Computed values

Crystal	Symmetry	Case	Theory	Remark	Result
α-quartz SiO2	P3221, #154	H–O complex (H_i–O_i), spin-polarized, total moment 0 μB at charge state +1 and 1 μB at charge state 0, not the lowest-energy structure but a metastable one at charge state 0	HSE06 + one-dimensional multiphonon theory	a lower electronic state was found; the carrier changes its orbital on the way; one vibration describes it poorly; such values missed their lab check badly, and real capture can be far faster	hole capture cross section by direct multiphonon emission at 300 K for the defect in charge state 0 1.6e-17 cm²; hole capture cross section by direct multiphonon emission at 150 K for the defect in charge state 0 3.8e-18 cm²; hole capture cross section by direct multiphonon emission at 450 K for the defect in charge state 0 3.9e-17 cm²; direct multiphonon hole capture coefficient at 300 K for the defect in charge state 0 9.1e-11 cm³/s; Ea of the hole-capture cross-section σp(T) around 300 K (initial charge state q = 0) 0.06 eV
bare Mo(110)	-	reaction Mo(CO)6 → Mo(CO)5* + CO* at a full inhibitor layer of methanethiol (bound by MeSH → CH3S* + ½ H2; 7.8 per nm²), 1.54 nm² cell, gas at 10 Pa	transition-state theory on optB88-vdW//r2SCAN+rVV10	not checked against measurements; a by-product's leaving isn't counted; from a constrained structure, not a true saddle; the product can fall back, so it assumes a further step that takes 1 s; with estimated vibrations	base-10 logarithm of the per-site net rate in s⁻¹ at 150 °C, assuming no competing reactions -18.6; base-10 logarithm of the per-site net rate in s⁻¹ at 250 °C, assuming no competing reactions -17.9; base-10 logarithm of the per-site net rate in s⁻¹ at 350 °C, assuming no competing reactions -17.5
splitting of chemisorbed SiHBr3 into adsorbed SiHBr2 and a bromine adatom on Si-terminated TaSi2(10-12)	-	-	rev-vdW-DF2	not checked against measurements	ΔrE for separately adsorbed species -1.19 eV
CH3N(CH2)CH2CHN(CH3)CH3/CoSi(100) with mixed Co/Si termination	-	-	rev-vdW-DF2	this method missed its lab check	formation energy referenced to gas-phase CH4, NH3 and H2 4.57 eV